Computed values

Calculations on a freestanding ($\bar{1}$11)-oriented monoclinic Hf$_{0.5}$Zr$_{0.5}$O$_{2}$ (P21/c) thin film with a thickness of 6 cation layers (Hf and Zr in alternate planes, bare, doped with 2 Lu for Hf and 1 O vacancy per 44 Å² cell, dopants in the middle layers) with one-shot HSE06 on r²SCAN+rVV10 orbitals and geometries (remark: not checked against measurements) yield a solution energy of lutetium for host + bixbyite Lu$_{2}$O$_{3}$ → Lu-doped host + monoclinic HfO$_{2}$ of 0.658 eV per Lu.
With r²SCAN+rVV10, we obtain for a substrate-free film of 6 cation layers cut parallel to (10$\bar{1}$0) from a wurtzite-type AlN crystal (P63mc) (3×2 cell, bare, doped with 1 Lu for Al per 92 Å² cell, dopants in the outermost cation layer) (remark: not checked against measurements) a solution energy (taking up rock-salt LuN and giving off wurtzite AlN) of 0.098 eV per Lu and a doping-induced shift of the dopant-side vacuum level relative to the far-side vacuum level of -0.72 eV.